Simulation summary

compound & space group & functional & average frequency of the IR-active modes [cm-1] \\
\hline
manganese iron tantalum oxide Mn$_2$FeTaO$_6$ & R3 & derived from displacements and Berry phases for the dielectric response (r²SCAN+U) & 238 \\
BaNi$_2$(AsO$_4$)$_2$ & R$\bar{3}$ & derived from displacements and Berry phases for the dielectric response (r²SCAN+U) & 107 \\
wolframite-type MnMoO$_4$ & - & derived from displacements and Berry phases for the dielectric response (r²SCAN+U) & 236 \\
kambaldaite (NaNi$_4$(CO$_3$)$_3$(OH)$_3$·3H$_2$O) & - & derived from displacements and Berry phases for the dielectric response (r²SCAN+U) & 188 \\
vanadium molybdenum oxide V$_3$MoO$_6$ & R3 & derived from displacements and Berry phases for the dielectric response (r²SCAN+U) & 422 \\
magnesium manganese telluride Mg$_4$MnTe$_5$ & I$\bar{4}$ & derived from displacements and Berry phases for the dielectric response (r²SCAN+rVV10) & 229 \\